{"compound": "Al3Au2AgSc3", "space_group": "P31c", "method": "r2SCAN+D3(BJ)-ATM", "remark": "doubtful", "enthalpy of mixing ΔH_mix from the P-62c end members ScAuAl and ScAgAl [meV atom⁻¹]": 6.382}
{"compound": "Pt2Hf", "space_group": "I4/mmm", "system": "(100) face, slab thickness = 8.6 Å", "method": "HSE06 hybrid DFT", "computed VBM–CBM gap [eV]": 0.0}
{"compound": "Ba2SrSn2Sb4", "space_group": "C2/m", "system": "Si substituting for Sb (7-fold site), 1 in 16", "method": "DFT (PBEsol)", "energy of substitution [eV]": 0.7}
{"compound": "MgBrAt", "space_group": "C2/m", "system": "free-standing 2D crystal, layer count 2", "method": "PET-MAD-S 1.6+D3(BJ) (machine-learned potential)", "cleaving energy [J/m²]": 0.2}
{"compound": "Ir2Mg4GeSi", "space_group": "P-6m2", "system": "Sb substitutional on Ge, 1/4 substitution", "method": "PET-MAD-S 1.6 (machine-learned potential)", "energy of substitution [eV]": 0.4}
{"compound": "L12 Co3Ta", "space_group": "Pm-3m", "system": "Ca substitutional on Ta, 1/8 substitution", "method": "r2SCAN meta-GGA", "average DOS within approximately ±0.4 eV of the Fermi level [states/eV per atom]": 0.943}
{"compound": "Ca2Ir5B4", "space_group": "Fmmm", "system": "neutral Ir vacancy (site 1 of 3), 44-atom cell, from the pure elements", "method": "OFR2", "remark": "doubtful: it includes the strain energy of another functional's geometry", "formation energy E_f [eV]": 3.0}
{"compound": "Cr6W7", "space_group": "R-3m", "method": "MACE-MPA-0 (machine-learned potential)", "remark": "without LO-TO splitting", "highest phonon wavenumber at q = 0 (without LO–TO splitting) [cm⁻¹]": 237}